DFT results

With PBEsol on HSE06 geometries, we obtain for Cr<sub>Si</sub> in beta-Si<sub>3</sub>N<sub>4</sub> (charge -2, spin 2, about Cs symmetry, nucleus: Si with 4 N at 1.66 to 1.75 Å, 3.11 Å from the atom with the most spin, mean of 2 alike) a N↑ − N↓ in the atom's Voronoi cell of 0.020 electrons.
Calculations on a nearest-neighbor Pt<sub>Si</sub>–F<sub>i</sub> pair in diamond cubic Si (space group Fd-3m) (charge 0, spin 1/2, about Cs symmetry, nucleus: Si with 4 Si at 2.36 Å, 5.93 Å from the atom with the most spin, mean of 2 alike) with HSE06 (remark: sensitive to the k-mesh) yield a N↑ − N↓ in the atom's Voronoi cell of 0.033 electrons, an integrated s spin density inside the atomic PAW sphere of 0.003 electrons, a l = 1 component of the spin population in the atom's PAW sphere of 0.012 electrons and a d-orbital spin population in the atom's PAW sphere of 0.001 electrons.
Calculations on P on Si's site next to a vacancy of C in 4H-SiC (space group P63mc) (4H polytype, charge 0, spin 1/2, on the quasi-cubic site of C and the quasi-cubic site of Si, about Cs symmetry, nucleus: Si with 4 C at 1.88 to 1.89 Å, 3.06 Å from the atom with the most spin, mean of 2 alike) with r2SCAN on HSE06 geometries yield a N↑ − N↓ in the atom's Voronoi cell of 0.018 electrons.
With PBEsol on HSE06 geometries, we obtain for Y<sub>Si</sub> in α-quartz SiO<sub>2</sub> (space group P3<sub>2</sub>21) (charge +1, spin 1, about C1 symmetry, nucleus: Si with 4 O at 1.59 to 1.67 Å, 3.94 Å from the atom with the most spin) (remark: a lower, rearranged state exists) a N↑ − N↓ in the atom's Voronoi cell of -0.005 electrons.